Crystal & Symmetry & Case & Theory & Remark & Result & lab value \\
\hline
ZrPdNiSn & F-43m & - & r2SCAN & - & energy of formation -0.59 eV/atom & - \\
MoNi$_{2}$ & - & (001)-oriented film, approx. thickness 11 Å, Pt instead of the outermost Ni & LDA & - & density of states within about 0.2 eV of the Fermi level 0.858 states/eV per atom & - \\
ceria (CeO$_{2}$) & - & (1 1 1)-oriented surface, 9.3 Å thick & r2SCAN-L & - & electron affinity 4.35 eV & CeO2 (Fm-3m): electron affinity 4 eV (from conduction band minimum versus vacuum) \\
Pd8TeSe & C2 & - & r2SCAN & - & volume 16.1 Å³/atom & - \\
RuRh$_{3}$ & P4/mmm & (1 1 0)-oriented surface, 5.7 Å thick & SCAN+rVV10 & - & density of states within about 0.2 eV of the Fermi level 1.384 states/eV per atom & - \\
NbMo$_{4}$ & Fmmm & (0 1 0)-oriented surface, 6.7 Å thick & HSE06 & - & calculated band gap 0.00 eV & - \\
Zr$_{2}$PdSi$_{2}$ & Immm & - & SG4 & - & density of states within about 0.2 eV of the Fermi level 0.622 states/eV per atom & - \\
TaMnFe$_{2}$Co$_{4}$As$_{4}$ & Pm & - & r2SCAN & - & density 9.321 g/cm³; mean distance to the nearest neighbour 2.382 Å; lattice constant a 6.168 Å; lattice constant b 3.695 Å; lattice constant c 6.903 Å; β of the conventional cell 90.40 ° & - \\
Hf$_{3}$Co$_{2}$Ni$_{2}$Si$_{5}$ & Pmm2 & $\mathrm{Si_{Co}}^{0}$ defect (next to 2 Hf and 6 Si), 24-atom host supercell, chemical potentials taken from the elemental phases & r2SCAN & - & defect formation energy 0.52 eV & - \\
MgIrNiGa & F-43m & $\mathrm{Pd_{Ni}}$ defect, 1 out of 8 & OFR2 & - & density of states within about 0.4 eV of the Fermi level 0.398 states/eV per atom & - \\
Ca$_{6}$PdAu$_{5}$ & Cmmm & (0 1 0)-oriented surface, 15.1 Å thick & r2SCAN+SOC & - & work function 2.90 eV & - \\
HfMo$_{2}$O$_{8}$ & P-3m1 & - & HSE06 & - & calculated band gap 4.74 eV & - \\
stannite Cu$_{2}$CdSnTe$_{4}$ & - & $\mathrm{Co_{Cu}}$ defect, 1 out of 8 & PBEsol & doubtful: the moment doesn't fit the electron count, so bands are partly filled on this k-mesh & net spin moment of the cell 2.132 μB; largest spin moment on one atom 1.600 μB & - \\
CaTl$_{3}$ & Pm-3m & - & HSE06 & - & density of states within about 0.2 eV of the Fermi level 0.485 states/eV per atom; mean Fermi velocity 10.16 10⁵ m/s & - \\
BaRh2GaAs & I4mm & (100) surface, 8.4 Å film & MVS & - & calculated band gap 0.00 eV & - \\
ZrCuSi$_{2}$ & P4/nmm & (1 0 0)-oriented surface, 3.7 Å thick & rev-vdW-DF2 & - & density of states within about 0.2 eV of the Fermi level 0.701 states/eV per atom & - \\
LaRu$_{2}$GeP & I4mm & $\mathrm{v_{Ru}}^{0}$ defect, 25-atom host supercell, chemical potentials taken from the elemental phases & PBEsol & - & defect formation energy 1.78 eV & - \\
NiAgAl2 & P4/mmm & (110) surface, 6.1 Å film & HSE06 & - & work function 4.58 eV & - \\
Ru$_{3}$Rh & Imm2 & (1 0 0)-oriented surface, 5.4 Å thick & r2SCAN & - & density of states within about 0.2 eV of the Fermi level 1.445 states/eV per atom & - \\
FeAl$_{5}$ & I4/mcm & $\mathrm{Al_{Fe}}^{0}$ defect, 24-atom simulation cell & r2SCAN+rVV10 & - & density of states within about 0.4 eV of the Fermi level 0.371 states/eV per atom & - \\
TaRh & Pmma & (100) surface, 6.8 Å film & r2SCAN+rVV10 & doubtful: it includes the strain energy of another functional's geometry & surface energy 2.82 J/m2 & - \\
LaPdCuSn$_{2}$ & P4/nmm & - & rev-vdW-DF2 & doubtful: it includes the strain energy of another functional's geometry & energy of formation -0.55 eV/atom & - \\
Zr$_{3}$MoC$_{2}$N$_{2}$ & Cm & (0 1 0)-oriented surface, 8.0 Å thick & rev-vdW-DF2 & doubtful: it includes the strain energy of another functional's geometry & surface energy 2.94 J/m2 & - \\
Mn$_{2}$CoPtNi$_{8}$ & P2/m & $\mathrm{Ni_{Mn}}^{0}$ defect, 24-atom simulation cell & PBEsol & - & mean outward shift of the defect site's first shell of neighbours -0.016 Å; largest shift of a host atom 0.035 Å & - \\